## La2Pt3Al4Sn (P-4m2, no. 115), Sn-119 Moessbauer spectrometry
r²SCAN results
Sn IS vs. CaSnO3 or SnO2: 1.77 mm/s
nuclear quadrupole splitting of Sn: 1.52 mm/s
electric field gradient Vzz at Sn: -18.3 ×10²¹ V/m²
EFG asymmetry (Sn): 0.00

## Au8Sn (Immm, no. 71), Sn-119 Moessbauer spectrometry
r²SCAN results
Sn IS vs. CaSnO3 or SnO2: 2.09 mm/s
nuclear quadrupole splitting of Sn: 0.07 mm/s
electric field gradient Vzz at Sn: -0.79 ×10²¹ V/m²
EFG asymmetry (Sn): 0.57

## SnP2O6 (tin(II) metaphosphate) (Cc, no. 9), Sn-119 Moessbauer spectrometry
r²SCAN results
Sn IS vs. CaSnO3 or SnO2: 3.60 mm/s
nuclear quadrupole splitting of Sn: 1.45 mm/s
electric field gradient Vzz at Sn: -17.4 ×10²¹ V/m²
EFG asymmetry (Sn): 0.25

## InGa6Sn (Amm2, no. 38), Sn-119 Moessbauer spectrometry
r²SCAN results
Sn IS vs. CaSnO3 or SnO2: 2.38 mm/s
nuclear quadrupole splitting of Sn: 0.80 mm/s
electric field gradient Vzz at Sn: -9.56 ×10²¹ V/m²
EFG asymmetry (Sn): 0.15

## CsSnTaS5 (P-1), 119Sn Mössbauer spectrum
r2SCAN+rVV10 results
Sn IS vs. CaSnO3 or SnO2: 1.38 mm/s
nuclear quadrupole splitting of Sn: -0.96 mm/s
electric field gradient Vzz at Sn: 11.5 ×10²¹ V/m²
EFG asymmetry (Sn): 0.23

## LiSn3I8 (R-3m, no. 166), Sn-119 Moessbauer spectrometry
r2SCAN+rVV10 results
Sn IS vs. CaSnO3 or SnO2: 3.70 mm/s
nuclear quadrupole splitting of Sn: -0.32 mm/s
EFG asymmetry (Sn): 0.11

## BaAuSn2Ge (I4mm, no. 107), Sn-119 Moessbauer spectrometry
r²SCAN results
Sn IS vs. CaSnO3 or SnO2: 2.34 mm/s
nuclear quadrupole splitting of Sn: 1.22 mm/s
electric field gradient Vzz at Sn: -13.3 ×10²¹ V/m²
EFG asymmetry (Sn): 0.83

## Pd2SnTe (P21/c), 119Sn Mössbauer spectrum
r²SCAN results
Sn IS vs. CaSnO3 or SnO2: 1.98 mm/s
nuclear quadrupole splitting of Sn: -0.72 mm/s
electric field gradient Vzz at Sn: 8.20 ×10²¹ V/m²
EFG asymmetry (Sn): 0.64